First-principles data

[r²SCAN] Sc₃Au₃Sb₄ in I-43d: mean atomic volume = 22.4 Å³/atom
[r2SCAN+U] NiAu2GaO6 in C2/c: m_e* along b = 2.1 m0, electron effective mass m_e* at 7° from the (001) normal = 2.8 m0, electron mass 7° off the a-axis = 4.5 m0
[r²SCAN] Ba₂ZnGa₇ in P-4m2: spectral reflectance R(λ) at 450 nm = 60 %, spectral reflectance R(λ) at 550 nm = 58 %, spectral reflectance R(λ) at 633 nm = 58 %, spectral reflectance R(λ) at 650 nm = 57 %
[r²SCAN] CuZn₂Al in Pmmn: interband ε_2 at 0.5 eV = 51, interband ε_2 at 0.75 eV = 43, interband ε_2 at 1 eV = 16, interband ε_2 at 1.25 eV = 13, interband ε_2 at 1.5 eV = 27, interband ε_2 at 2 eV = 45
[r²SCAN] Ba2Pd3Al9 in C2/c: Ba-5d N(E_F) per eV per Ba atom = 0.44, Pd-4d N(E_F) per eV per Pd atom = 0.084, Al-3p N(E_F) per eV per Al atom = 0.18
[r2SCAN+U] Cs₃CeF₆ in Fm-3m: formation energy relative to the convex hull = 65 meV atom⁻¹, density = 4.11 g/cm3
[r2SCAN+rVV10] Ba₂BiAlS₅ in Pnma: 5p orbital population per Ba atom (occupied states) = 6.0, centre of gravity of the occupied Ba 5p states with respect to the top of the valence band = -11.66 eV, 6s orbital population per Bi atom (occupied states) = 1.9, centre of gravity of the occupied Bi 6s states with respect to the top of the valence band = -9.57 eV, 6p orbital population per Bi atom (occupied states) = 2.2, 3p orbital population per Al atom (occupied states) = 1.8
[r²SCAN] HfTa₃N₆ in P2₁/m: D(E_F) = 0.20 per eV per atom
[r2SCAN+rVV10] In₂Te₂Se in Cc: 5s orbital population per In atom (occupied states) = 1.1, centre of gravity of the occupied In 5s states with respect to the top of the valence band = -5.86 eV, 5p orbital population per In atom (occupied states) = 1.7, 5s orbital population per Te atom (occupied states) = 1.7, centre of gravity of the occupied Te 5s states with respect to the top of the valence band = -10.81 eV, 5p orbital population per Te atom (occupied states) = 4.3
[r²SCAN] RbNaHgF6 in P312: in-plane (ab) electron effective mass = 17 m0, electron effective mass along the c axis = 22 m0
[r2SCAN+rVV10] Ru(CO)6(BF4)2 in I4/m: 4d orbital population per Ru atom (occupied states) = 7.0, centre of gravity of the occupied Ru 4d states with respect to the top of the valence band = -1.88 eV, 2p orbital population per B atom (occupied states) = 0.8, centre of gravity of the occupied B 2p states with respect to the top of the valence band = -3.98 eV, 2p orbital population per C atom (occupied states) = 2.0, centre of gravity of the occupied C 2p states with respect to the top of the valence band = -4.25 eV
[r²SCAN] Li₂Pd₃P in R-3m: 4d orbital population per Pd atom (occupied states) = 9.4, mean energy of the filled palladium 4d states measured from the Fermi level = -2.99 eV, 3p orbital population per P atom (occupied states) = 3.8, mean energy of the filled phosphorus 3p states measured from the Fermi level = -4.24 eV